Calculated properties

Crystal	Symmetry	Case	Functional	Remark	M_tot per cell [Bohr magnetons]	Maximum spin magnetic moment on a single atom [Bohr magnetons]
tin(IV) sulfide	I41/amd	sodium on the tin site, 1/8 substitution	TASK	doubtful	1	0.178
InGa3Se3S	-	iron on the gallium site (next to 1 In, 1 S and 2 Se) in a sheet, 1/12 substitution	r2SCAN	-	3	3.039